Computed values

ωB97X-D3(BJ) predicts that the reactant complex of the gas-phase ligand exchange Si(OCH3)4 + BH3 → SiH(OCH3)3 + BH2OCH3 (singlet) has a B-O distance (bond that the reaction forms) of 1.64 Å and a B-O Mayer bond order (bond that the reaction forms) of 0.51.
B3LYP-D4/C-PCM gives the first transition state in the aqueous cleavage of the B-O bond of [B(OH)3-OSiH3]⁻ (a cluster model of borosilicate glass) by F⁻ (3 further explicit waters, etchant at 1 mol/L, dissociative path; at this point: B-O breaks) (remark: continuum solvation is poor at so high a charge) a B-O distance (bond to the leaving group) of 2.080 Å and a magnitude of the imaginary frequency of 240 cm-1.
B3LYP-D4/C-PCM predicts that the first intermediate in the aqueous cleavage of the B-O bond of B(OH)2-OSi(OH)3 (a cluster model of borosilicate glass) by HF (3 further explicit waters, etchant at 1 mol/L, associative path; at this point: adduct) has a B-O distance (bond to the leaving group) of 1.453 Å, a B-F distance (new bond) of 1.439 Å and an angle between the new bond and the bond to the leaving group of 108 degrees.
B3LYP-D4/C-PCM gives the second transition state in the aqueous cleavage of the B-O bond of B(OH)2-OPO(OH)2 (a cluster model of borophosphosilicate glass) by F⁻ (3 further explicit waters, etchant at 1 mol/L, associative path; at this point: B-O breaks) a B-O distance (bond to the leaving group) of 2.117 Å and a magnitude of the imaginary frequency of 138 cm-1.
B3LYP-D4/C-PCM predicts that the second transition state in the aqueous cleavage of the B-O bond of [B(OH)2F-OSiH3]⁻ (a cluster model of borosilicate glass) by H3PO4 (3 further explicit waters, etchant at 1 mol/L, dissociative path; at this point: B-O forms) has a B-O distance (bond to the leaving group) of 3.830 Å, a magnitude of the imaginary frequency of 143 cm-1, a B-O distance (forming bond) of 2.090 Å and an angle between the forming bond and the bond to the leaving group of 40 degrees.
B3LYP-D4/C-PCM predicts that the first transition state in the aqueous cleavage of the B-O bond of B(OH)2-OSi(OH)3 (a cluster model of borosilicate glass) by NH2OH (by its O) (3 further explicit waters, etchant at 1 mol/L, associative path; at this point: B-O forms) has a B-O distance (bond to the leaving group) of 1.396 Å, a magnitude of the imaginary frequency of 175 cm-1, a B-O distance (forming bond) of 2.161 Å and an angle between the forming bond and the bond to the leaving group of 98 degrees.
B3LYP-D4/C-PCM gives the third transition state in the aqueous cleavage of the B-O bond of B(OH)F-OSi(OH)3 (a cluster model of borosilicate glass) by water (3 further explicit waters, in pure water, associative path; at this point: H transfer) a B-O distance (bond to the leaving group) of 1.568 Å and a magnitude of the imaginary frequency of 496 cm-1.
B3LYP-D4/C-PCM predicts that the second transition state in the aqueous cleavage of the B-O bond of B(OH)2-OSi(OH)3 (a cluster model of borosilicate glass) by water (helped by ethylenediamine) (3 further explicit waters, etchant at 1 mol/L, associative path; at this point: 2 H transfers) has a B-O distance (bond to the leaving group) of 1.453 Å and a magnitude of the imaginary frequency of 1098 cm-1.
ωB97X-D3(BJ) gives the reaction of BBr₃ with HCOOH to form BBr₂OCHO and HBr in the gas phase a B-O distance (new bond in the first product) of 1.36 Å, a B-O Mayer bond order (new bond in the first product) of 1.40, a Hirshfeld charge on the B in the first product of 0.19 e, a H-Br distance (new bond in the second product) of 1.42 Å and a H-Br Mayer bond order (new bond in the second product) of 0.99.
B3LYP-D4/C-PCM predicts that the second intermediate in the aqueous cleavage of the B-O bond of B(OH)2-OSi(OH)3 (a cluster model of borosilicate glass) by H2F3⁻ (3 further explicit waters, etchant at 1 mol/L, associative path; at this point: adduct) has a B-O distance (bond to the leaving group) of 1.600 Å, a B-F distance (new bond) of 1.411 Å and an angle between the new bond and the bond to the leaving group of 103 degrees.
B3LYP-D4/C-PCM gives the second transition state in the aqueous cleavage of the B-O bond of B(OH)2-OSi(OH)3 (a cluster model of borosilicate glass) by water (helped by NH3) (3 further explicit waters, etchant at 1 mol/L, associative path; at this point: B-O breaks) a B-O distance (bond to the leaving group) of 2.037 Å and a magnitude of the imaginary frequency of 249 cm-1.
B3LYP-D4/C-PCM gives the third transition state in the aqueous cleavage of the B-O bond of B(OH)2-OSi(OH)3 (a cluster model of borosilicate glass) by HF with H3PO4 (3 further explicit waters, etchant at 1 mol/L, its parts already together, associative path; at this point: B-O breaks) a B-O distance (bond to the leaving group) of 1.913 Å and a magnitude of the imaginary frequency of 202 cm-1.
B3LYP-D4/C-PCM gives the first transition state of B-O bond breaking in the aqueous etching of B₂O₃ by HF (modeled with the B(OH)₂-OB(OH)₂ cluster) (3 further explicit waters, etchant at 1 mol/L, associative path; at this point: B-F forms and H transfer) a B-O distance (bond to the leaving group) of 1.397 Å, a magnitude of the imaginary frequency of 321 cm-1, a B-F distance (forming bond) of 2.003 Å and an angle between the forming bond and the bond to the leaving group of 97 degrees.
B3LYP-D4/C-PCM gives the second intermediate in the aqueous cleavage of the B-O bond of BF2-OSi(OH)3 (a cluster model of borosilicate glass) by water (helped by H3PO4) (3 further explicit waters, etchant at 1 mol/L, associative path; at this point: adduct) a B-O distance (bond to the leaving group) of 1.568 Å.
B3LYP-D4/C-PCM gives the intermediate in the aqueous cleavage of the B-O bond of [B(OH)F2-OSiH3]⁻ (a cluster model of borosilicate glass) by H3PO4 (3 further explicit waters, etchant at 1 mol/L, dissociative path; at this point: with the bond broken and nothing in its place) a B-O distance (bond to the leaving group) of 2.557 Å.
B3LYP-D4/C-PCM predicts that the first intermediate in the aqueous cleavage of the B-O bond of B(OH)2-OSi(OH)3 (a cluster model of borosilicate glass) by water (helped by acetic acid) (3 further explicit waters, etchant at 1 mol/L, associative path; at this point: adduct) has a B-O distance (bond to the leaving group) of 1.459 Å.
B3LYP-D4/C-PCM gives the intermediate in the aqueous cleavage of the B-O bond of BF2-OSi(OH)3 (a cluster model of borosilicate glass) by OH⁻ (3 further explicit waters, etchant at 1 mol/L, associative path; at this point: adduct) a B-O distance (bond to the leaving group) of 1.440 Å.
B3LYP-D4/C-PCM predicts that the intermediate in the aqueous cleavage of the B-O bond of [B(OH)3-OH]⁻ by H2O2 (keeping its O-O bond) (3 further explicit waters, etchant at 1 mol/L, dissociative path; at this point: with the bond broken and nothing in its place) has a B-O distance (bond to the leaving group) of 5.149 Å.
ωB97X-D3(BJ) predicts that an intermediate of the gas-phase ligand exchange Ir(acac)(cod) + BH3 → IrH(cod) + BH2OC(CH3)(CHC(CH3)(O)) (singlet, with both the old and the new bonds; acac: acetylacetonate, cod: 1,5-cyclooctadiene) has a B-O distance (bond that the reaction forms) of 1.48 Å and a B-O Mayer bond order (bond that the reaction forms) of 0.80.
B3LYP-D4/C-PCM predicts that the intermediate in the aqueous cleavage of the B-O bond of [B(OH)F2-OSiH3]⁻ (a cluster model of borosilicate glass) by water (helped by H3PO4) (3 further explicit waters, etchant at 1 mol/L, dissociative path; at this point: with the bond broken and nothing in its place) has a B-O distance (bond to the leaving group) of 2.629 Å.
B3LYP-D4/C-PCM predicts that the first transition state in the aqueous cleavage of the B-O bond of B(OH)2-OSi(OH)3 (a cluster model of borosilicate glass) by water (helped by ethylenediamine) (3 further explicit waters, etchant at 1 mol/L, associative path; at this point: B-O forms) has a B-O distance (bond to the leaving group) of 1.396 Å, a magnitude of the imaginary frequency of 235 cm-1, a B-O distance (forming bond) of 1.962 Å and an angle between the forming bond and the bond to the leaving group of 103 degrees.
B3LYP-D4/C-PCM gives the first transition state in the aqueous cleavage of the B-O bond of B(OH)2-OPO(OH)2 (a cluster model of borophosphosilicate glass) by F⁻ (3 further explicit waters, etchant at 1 mol/L, associative path; at this point: B-F forms and H transfer) a B-O distance (bond to the leaving group) of 1.435 Å, a magnitude of the imaginary frequency of 259 cm-1, a B-F distance (forming bond) of 1.988 Å and an angle between the forming bond and the bond to the leaving group of 96 degrees.
B3LYP-D4/C-PCM gives the first intermediate in the aqueous cleavage of the B-O bond of B(OH)2-OSi(OH)3 (a cluster model of borosilicate glass) by water (3 further explicit waters, in pure water, associative path; at this point: adduct) a B-O distance (bond to the leaving group) of 1.437 Å.